{"formula": "K2IrF6", "sg": "P-3m1", "xc": "HSE06", "theoretical widest gap near the Fermi level [eV]": 2.503, "theoretical gap between filled and empty levels [eV]": 1.948, "largest spin moment on one atom [μB]": 0.797}
{"formula": "O3SiZn", "sg": "#72", "xc": "M06-SX", "theoretical widest gap near the Fermi level [eV]": 5.734, "theoretical gap between filled and empty levels [eV]": 5.734}